DFT results

compound, space group, system, theory, result
tetragonal Al3Co3NbTa, "P4mm, no. 99", +1% equibiaxial strain in (001), PBEsol, D(E) averaged from about 0.2 eV below to about 0.2 eV above E_F 0.839 states/eV per atom; elastic strain energy 1.489 meV atom⁻¹; average in-plane stress (tensile positive) 1.928 GPa
orthorhombic ordered Hf0.5Zr1.5MoSi2, "Amm2, no. 38", -2% equibiaxial strain in (001), PBEsol, volume 16 Å³ per atom
trigonal Nb3TiSi2Sn2, "P3m1, no. 156", -, HSE06, computed E_gap 0.0 eV
monoclinic LuAlLa2O6, "Pm, no. 6", [001] axis strained uniaxially by +2%, r2SCAN, computed min. direct gap 3.968 eV